Formula, Symmetry, System, Method, Remark, Result
single oxygen adatom supported on monolayer PtSe2 in the 1T phase, -, -, r2SCAN+rVV10, this method missed its lab check on barriers, hopping diffusion barrier in the easiest direction 1.283 eV
the aqueous cleavage of the Si-C bond of Si(OH)3-CH3 (a cluster model of a low-k organosilicate) by acid hydrolysis with H3O⁺, -, "no further explicit waters, etchant at 1 mol/L, direct path with no adduct", ωB97M-V/SMD//B3LYP-D4, this method missed its lab check; the change with temperature is unreliable; a structure keeps a stray imaginary mode; with so few waters the barrier may be far off, "Gibbs energy barrier at 80 °C (largest rise from the reactants or any minimum reached first) 129.8 kJ/mol; log10 of the Eyring rate per bond in s⁻¹ (80 °C, 1 mol/L of etchant) -6.3; Gibbs energy barrier at 160 °C (largest rise from the reactants or any minimum reached first) 139.1 kJ/mol; log10 of the Eyring rate per bond in s⁻¹ (160 °C, 1 mol/L of etchant) -3.8"
SiF2I adsorbed on Mo/Si-terminated tetragonal MoSi2(110), -, -, optB88-vdW//rev-vdW-DF2, the same calculation in rev-vdW-DF2 missed its lab check, "formation energy (against HF(g), SiH4(g), HI(g) and H2(g)) -5.24 eV"
amorphous ternary oxide containing gallium and zinc in a mole ratio of 5 to 1, -, "O atom (bonded to 3 Ga; 3.82 Å from the defect) at an O vacancy holding one H (charge +1; as H on metal; the missing O was bonded to 2 Ga and 1 Zn; nearest metals Ga at 1.8 Å, Ga at 2.2 Å, Zn at 2.4 Å, Ga at 2.9 Å and Ga at 3.1 Å)", LAK on r2SCAN geometries, such values missed their lab check; a learned potential made the glass, quadrupole coupling C_Q of ¹⁷O 4.18 MHz
rhombohedral yttrium oxyfluoride, -, "As-on-O substitution, using elemental reference phases for the atomic chemical potentials", HSE06, not checked against measurements, formation energy with Fermi level at valence band top (charge -1) 12.74 eV
amorphous ternary oxide containing indium and zinc in a mole ratio of 2 to 1, -, "O atom (bonded to 2 In and 2 Zn; 3.06 Å from the defect) at an O vacancy holding one H (charge +1; as H on metal; the missing O was bonded to 3 In; nearest metals In at 2.0 Å, In at 2.3 Å, In at 3.4 Å, In at 3.6 Å and In at 3.8 Å)", LAK on r2SCAN geometries, such values missed their lab check; a learned potential made the glass, quadrupole coupling C_Q of ¹⁷O 3.62 MHz
indium(III) phosphide (InP), F-43m, "knocked-on phosphorus atom, PKA bonded to 4 In, 144-atom supercell, 0 K, recoil along [0.75 0.4 1], 54° from the direction to a bonded neighbor, impact parameter 1.4 Å relative to the P atom 3.9 Å ahead", r2SCAN molecular dynamics, -, greatest kinetic energy of any other atom (after a recoil of 6.91 eV) 0.9 eV; greatest kinetic energy of any other atom (after a recoil of 8.29 eV) 1.4 eV; greatest kinetic energy of any other atom (after a recoil of 9.95 eV) 1.5 eV; greatest kinetic energy of any other atom (after a recoil of 11.9 eV) 0.7 eV; greatest kinetic energy of any other atom (after a recoil of 13.1 eV) 1.4 eV; greatest kinetic energy of any other atom (after a recoil of 14.3 eV) 1.0 eV
clean monoclinic HfO2(-111) surface, -, "band of the C-H stretch of CH3 bonded to N (the lower in wavenumber of 2 such; one mode per cell) at the reacting site after the step SiMe2(NMe2)2 → SiMe2(NMe2)* + NMe2*, cell area 1.3 nm²", rev-vdW-DF2, such values missed their lab check in r2SCAN+rVV10; the product may have lower forms, harmonic wavenumber 2994 cm-1
reaction RuCl2(CO)3* → RuCl2(CO)2* + CO* on Ru/Si-terminated CsCl-type RuSi(110) precovered with 10.3 H per nm², -, surface cell area 0.97 nm², harmonic transition-state theory on rev-vdW-DF2, "this method missed its lab check on clean surfaces' barriers; may be too fast, as any rise to the separated fragments isn't counted", "log10 of the forward rate constant in s⁻¹ (200 °C) 7.8; log10 of the forward rate constant in s⁻¹ (300 °C) 8.6; log10 of the forward rate constant in s⁻¹ (400 °C) 9.2; log10 of the reaction probability per collision from the gas (300 °C, if the layer doesn't block it) 0.0"
Pd(111) without adsorbates, -, "recoil ejection of Pd from the surface, single trajectory, 5.729 eV recoil of the topmost Pd atom along the outward surface normal, 9 Pd–Pd bonds to the substrate, cell area 0.79 nm², T = 0 K", r2SCAN molecular dynamics, -, gain in potential energy (at 159.88 fs) 4.79 eV; gain in potential energy (at 207.88 fs) 4.97 eV
aluminum nitride (AlN), -, "O-on-N substitution next to a Ge-on-Al substitution, charge -1, spin 1/2, about C1 symmetry, nucleus: Al with 4 N at 1.88 to 1.90 Å, 5.15 Å from the atom with the most spin", r2SCAN on HSE06 geometries, this charge is never the stable one; the isotropic part lacks core polarization, isotropic ²⁷Al hyperfine coupling a 16.9 MHz; axial ²⁷Al hyperfine coupling b (A∥ = a + 2b) 1.05 MHz
(11-26)[1-100] symmetric tilt grain boundary in hcp Hf, -, -, RPBE, not checked against measurements; a lower structure may exist, work of separation 2.90 J/m²
Zr impurity at the Σ5 (310)[001] symmetric tilt grain boundary in face-centered cubic Rh, -, area per solute atom of 0.91 nm², r²SCAN, only its sign was checked against measurements, Rice-Wang change in the work of separation per solute atom (negative if embrittling) (solute at its most stable site on either fracture surface) 0.40 eV; change in the work of separation per area (solute at its most stable site on either fracture surface) 0.07 J/m²
α-quartz GeO2, P3121, "F on O's site next to Si on Ge's site, charge 0, spin 1/2, about C1 symmetry, nucleus: O with 1 Si at 1.62 Å and 1 Ge at 1.75 Å, 3.49 Å from the atom with the most spin", r2SCAN on HSE06 geometries, this charge is never the stable one, quadrupole coupling eQVzz/h of ¹⁷O -6.51 MHz; net spin on the atom (in its Voronoi cell) 0.009 electrons
wurtzite ZnO, P63mc, "Pd on Zn's site, charge +1, 3 unpaired electrons, no free-carrier scattering, 1e20 defects/cm³", r2SCAN + T-matrix and Boltzmann transport, this method missed its lab check on dopants that give free carriers; the defect's scattering is probably a little low; leaves out scattering by the defect's spin or reorientation, mean phonon-defect scattering rate (1.5 THz) 8.4 ns⁻¹; mean phonon-defect scattering rate (2 THz) 100 ns⁻¹; mean phonon-defect scattering rate (3 THz) 40 ns⁻¹; mean phonon-defect scattering rate (4 THz) 39 ns⁻¹
Zn on Si's site near the interface of amorphous SiO2 on amorphous InGaZnO4 (model 2), -, "1.6 Å into the amorphous SiO2 from interface 2, at a site bonded to 4 O", HSE06, one site in one model, "net spin moment (charge state +2) 0.00 μB; length of the Zn atom's shortest bond, to O (charge state +2) 1.784 Å; intrinsic atomic orbital (IAO) charge of the Zn atom (charge state +2) 1.53 e"